Q: What does DFT-PBE give for NbWS4 (space group No. 8)?
A: The electronic DOS in a window of about ±0.2 eV centered on the Fermi energy is 0.454 states/eV per atom.

Q: What does DFT-PBE give for the (100) surface of W2CoB2 (space group No. 71) (7.9 Å thick film)?
A: The electronic DOS in a window of about ±0.2 eV centered on the Fermi energy is 0.627 states/eV per atom.

Task: estimate the LDA (VWN) result for the (100) surface of ε-HfH2 (8.7 Å thick film).
Answer: electronic DOS in a window of about ±0.2 eV centered on the Fermi energy 0.380 states/eV per atom

Q: What does AM05 give for YSc (space group No. 187)?
A: The electronic DOS in a window of about ±0.2 eV centered on the Fermi energy is 1.954 states/eV per atom and the average Fermi velocity is 2.372 10⁵ m/s.

Task: estimate the DFT-PBEsol result for CoNiCu2Al6 (space group No. 156).
Answer: electronic DOS in a window of about ±0.2 eV centered on the Fermi energy 0.227 states/eV per atom, G_VRH 88.42 GPa, isotropic Young's modulus in the Voigt–Reuss–Hill (VRH) scheme 216.7 GPa, elastic modulus C11 244.9 GPa, elastic modulus C12 87.62 GPa and elastic modulus C13 55.80 GPa

Q: What does DFT-PBEsol give for Ga3PAsSb (space group P3m1)?
A: The electronic DOS in a window of about ±0.2 eV centered on the Fermi energy is 0.031 states/eV per atom, the G_VRH is 38.77 GPa, the isotropic Young's modulus in the Voigt–Reuss–Hill (VRH) scheme is 97.07 GPa, the elastic modulus C11 is 121.0 GPa, the elastic modulus C12 is 39.93 GPa and the elastic modulus C13 is 32.09 GPa.

Q: What does DFT-PBEsol give for the (100) surface of WP2 (space group C2/m) (3.7 Å film) (remark: doubtful)?
A: The electronic DOS in a window of about ±0.2 eV centered on the Fermi energy is 0.396 states/eV per atom.

Q: What does DFT (LDA) give for the (110) surface of NbTaMo2 (space group No. 225) (9.0 Å thick film)?
A: The electronic DOS in a window of about ±0.2 eV centered on the Fermi energy is 0.928 states/eV per atom.

Task: estimate the DFT-PBEsol result for Sn2CGe (space group P3m1).
Answer: electronic DOS in a window of about ±0.2 eV centered on the Fermi energy 0.235 states/eV per atom and average Fermi velocity 3.916 10⁵ m/s

Q: What does DFT (LDA) give for a (0001) film of TaMo4 (film thickness ~14 Å, {111}-oriented with respect to the parent cubic axes, Nb in place of the outermost Mo)?
A: The electronic DOS in a window of about ±0.2 eV centered on the Fermi energy is 0.653 states/eV per atom.

Task: estimate the DFT-PBE result for the (111) surface of L12 Ag3Au (7.0 Å thick film) (remark: doubtful).
Answer: electronic DOS in a window of about ±0.2 eV centered on the Fermi energy 0.469 states/eV per atom

Task: estimate the DFT-PBEsol result for the (110) surface of GaSnTe2 (space group No. 123) (12.2 Å thick film).
Answer: electronic DOS in a window of about ±0.2 eV centered on the Fermi energy 0.441 states/eV per atom